Simulation summary

According to r²SCAN, YPd2Zn (space group Pmma) has a ΔE_f of -0.7 eV atom⁻¹.

According to PET-MAD-S 1.6 (machine-learned potential), HgInGa4Se8 (space group #111) has a ΔE_f of -0.6 eV atom⁻¹.

At the HSE06 level, FeCu12In3 (space group #123) (remark: doubtful: it includes the strain energy of another functional's geometry) shows a ΔE_f of 0.0 eV atom⁻¹.

According to LDA, YPd2Zn3 (space group #191) (remark: doubtful: it includes the strain energy of another functional's geometry) has a ΔE_f of -0.6 eV atom⁻¹.

Experimentally, Bi2GeTe4 (R-3m) has a formation enthalpy of -114 kJ/mol. At the GGA-PBEsol level, Bi2GeTe4 (space group #119) shows a ΔE_f of 0.0 eV atom⁻¹.

At the GGA-PBEsol level, Cr3Fe2Pt (space group #156) shows a ΔE_f of 0.2 eV atom⁻¹.

According to LDA, Cr6GaGe (space group #200) (remark: doubtful: it includes the strain energy of another functional's geometry) has a ΔE_f of -0.1 eV atom⁻¹.

According to r²SCAN, Y2GaAl4Si (space group #38) has a ΔE_f of -0.5 eV atom⁻¹.

At the GGA-PBEsol level, LaTaSbO6 (space group #149) shows a ΔE_f of -2.6 eV atom⁻¹.

At the GGA-PBEsol level, V5MoRu4 (space group #123) shows a ΔE_f of -0.2 eV atom⁻¹.

According to rev-vdW-DF2, WTiSSe2Te (space group P3m1) has a ΔE_f of -0.7 eV atom⁻¹.

At the PET-OMat-S (machine-learned potential) level, AgAuAl (space group #38) shows a ΔE_f of -0.2 eV atom⁻¹.